We ran rev-vdW-DF2 on IrH(PF3)4 adsorbed on Ir(111) already carrying 5.0 O adatoms per square nanometre (A = 1.61 nm²) and found that its net Bader charge of the adsorbate is -0.04 e, its work function change upon adsorption, ΔΦ is -0.20 eV and its highest adsorbate normal-mode frequency (harmonic approximation) is 1987 cm-1.
When cubic TiN (space group Fm-3m) ((111) equi-biaxial tensile straining with free Poisson relaxation perpendicular to the plane) is calculated with r²SCAN (remark: past the first instability in r2SCAN), the in-plane normal stress σ_[1-10] at σ_max (+ for tension) is 56.9 GPa, the normal stress along the in-plane direction transverse to [1-10] at the highest stress (tensile positive, compressive negative) is 56.9 GPa, the d_min(Ti–N) at peak stress (neighbor pairs of the unstrained lattice) is 2.31 Å and the length of the longest original Ti–N bond at the stress maximum is 2.31 Å.
When diffusion of the Sc self-interstitial along the Σ5 (310)[001] symmetric tilt grain boundary in L12 Al3Sc is calculated with RPBE (remark: not checked against measurements; the defect's lowest form includes an antisite, and might come apart), the E_segr vs the same defect in bulk Al3Sc (<0 = bound) is -3.10 eV.
When the lithium–silicon complex (LiZn–SiGa) in monoclinic InGaZnO4 (space group P2/m) (row-wise ordering of Ga and Zn, pseudo-C1 defect with charge q = +1 and electron spin S = 1/2) is calculated with DD-PBE0 on HSE06 geometries, the net unpaired spin on all gallium atoms combined is -0.01 electrons, the net unpaired spin on all indium atoms combined is 0.00 electrons, the net unpaired spin on all lithium atoms combined is -0.01 electrons, the net unpaired spin on all oxygen atoms combined is 1.02 electrons, the net unpaired spin on all silicon atoms combined is 0.00 electrons and the net unpaired spin on all zinc atoms combined is 0.00 electrons.
We ran rev-vdW-DF2 on the bond scission of adsorbed AlH2Cl that gives AlHCl* and H* on copper (111) (remark: this method missed its lab check) and found that its energy barrier for the surface reaction from the adsorbed initial state is 0.04 eV and its transition-state energy relative to the gas-phase reactant is -1.58 eV.
We ran harmonic transition-state theory on RPBE//rev-vdW-DF2 on the reaction Cu(hfac)(vtms)* → Cu(vtms)* + hfac* on Al-terminated θ-CuAl2(001) precovered with 21.9 Cu per nm² (1.83 nm² cell, hfac: hexafluoroacetylacetonate, vtms: vinyltrimethylsilane, SiC5H12) (remark: the saddle has no imaginary mode on a rigid slab; the surface itself rearranges; counts from the reactant's rearranged layer; the layer is metastable; may be too fast, as any rise to the separated fragments isn't counted) and found that its log10 γ at 300 °C, γ = reaction probability per gas-surface collision is -7.3.
We ran r²SCAN on one excess Sr atom in organosilicate low-k dielectric (SiCOH) with 1/4 of bridges as CH2 (q = +1 e, Fermi level in mid-gap, arithmetic mean over the global-minimum sites of the cells) (remark: not checked against measurements; the glass is a bond-switching model) and found that its E_sol (ref. bulk Sr) is -0.20 eV and its solution energy relative to an isolated Sr atom is -2.03 eV.
We ran HISS on a gallium dangling bond back-bonded to three nitrogen atoms near the interface of SiO2 on polar Al0.25Ga0.75N faces (0.6 Å into the Al0.25Ga0.75N from interface 1, the metal face, (0001), of Al0.25Ga0.75N against SiO2, total charge 0, reaction: Ga• + HF → Ga-F + H) (remark: one path at one site in one model; the released atom ends up bonded, not free; an end point may not be fully relaxed; more than one step, with one saddle converged; the path dips below its end; no saddle lies above both ends; not checked against measurements) and found that its reverse barrier is 1.17 eV.
We ran r²SCAN+rVV10 on Co_3 cluster on graphene (lowest-energy flat-lying configuration) and found that its d_min(Co-Co) in the cluster is 2.30 Å, its closest contact with a surface C atom is 2.09 Å, its Σq_Bader over the cluster atoms is 0.99 e, its μ_spin(cluster), Hirshfeld is 5.9 μ_B and its metal–support adhesion energy of the whole cluster, with the free cluster held in its adsorbed shape (positive if bound) is 1.32 eV.
When the silicon–oxygen complex (Si_Al–O_i) in corundum (Al2O3) (lowest formation energy configuration for each q) is calculated with DD-r²SCAN (remark: not checked against measurements), the relaxation volume in charge state -3 with the Fermi level at the valence band maximum is 20.6 Å^3, the relaxation volume of the defect with charge -3, electron chemical potential at the CBM is -3.5 Å^3, the dE_f/dε_∥ ((001) biaxial strain, tension positive, charge state -3, EF = E_VBM) is -982 meV/%, the strain derivative of the defect formation energy for uniaxial stress along [100] (tensile strain positive), charge state -3, EF at the VBM, minimum over defect orientations is -351 meV/% and the upper limit over orientations of the formation energy vs. tensile strain slope, uniaxial stress along [100], charge -3, Fermi energy at the valence band edge is -338 meV/%.
We ran r²SCAN on fluorine in an interstitial position (F_i) in cubic Ta (space group Im-3m) (F2 partial pressure of 1 bar, provided no compound precipitates) (remark: not checked against measurements; beyond the dilute limit, so only a formal value) and found that its log₁₀ solubility of F (F/host atomic ratio) at 100 °C is 21.2, its log₁₀ solubility of F (F/host atomic ratio) at 400 °C is 10.2 and its log₁₀ solubility of F (F/host atomic ratio) at 800 °C is 5.2.
We ran r²SCAN on tetragonal P42/nmc HfO2 with Gd substituting 6.25% of the cation sites and charge-compensating vacancies on 1.56% of the O sites (polar-phase (111) in-plane lattice, ε∥ = +1%, this phase in its lowest-energy epitaxial orientation, single quasirandom Hf30Gd2O63 supercell) (remark: not checked against measurements; the tetragonal cell is distorted, and is tetragonal only on average) and found that its shortest lattice parameter of the pseudocubic cell is 5.092 Å, its intermediate-length cell edge in the pseudocubic setting is 5.104 Å and its length of the longest pseudocubic cell edge is 5.206 Å.